a-In-Zn-O (cation ratio In:Zn = 5:1), In atom (bonded to 6 O; 3.96 Å from the defect) at an O vacancy holding one H (charge -1; as H on metal; the missing O was bonded to 3 In; nearest metals In at 1.7 Å, In at 2.0 Å, In at 2.3 Å, In at 2.9 Å and Zn at 3.4 Å) by r2SCAN (remark: such values missed their lab check, which had only other elements; a learned potential made the glass; the structure isn't a minimum in HSE06; it may ionize in a larger cell; metals trap two of the electrons, and in HSE06 such forms are almost never as stable as charge +1) -> ¹¹⁵In nuclear quadrupole coupling constant (C_Q) -231 MHz, EFG tensor asymmetry 0.08
clean Ru(0001), band of the symmetric Ru-N stretch of N bonded to two C and two Ru (mixed with the motion of the slab's own bonds; one mode per cell) at the reacting site before the step NMe2* → NMe* + CH3* (earlier: NMe2 is adsorbed alone), cell covering 1.0 square nanometres by PBEsol (remark: not checked against measurements) -> integrated IR absorption intensity per cell, polarised along the surface normal 1.3 km/mol
pristine GaN(10-10), Si atom (bonded to N and 3 C) of intact adsorbed SiMe3(NMe2), at a coverage of 1.01/nm² by HSE06 ΔSCF on r²SCAN+rVV10 geometries (remark: not checked against measurements; at best metastable, as a reacted form is lower) -> Si 2p3/2 core-level shift relative to Si bonded to N and 3 C in gas-phase SiMe3(NMe2) 0.32 eV
aqueous 1:1 reaction between [Sn(OH)6]²⁻ and neutral C6H8O7 yielding [Sn(C6H5O7)(OH)3]²⁻ with loss of 3 H2O, ligand, in any protonation state: citrate by PBE0-D3(BJ)/SMD//B3LYP-D4 with 12 explicit outer waters (remark: not checked against measurements, and ωB97M-V/SMD's mean absolute error on binding constants is 2.5 log units) -> log10 equilibrium constant (25 °C) 17.3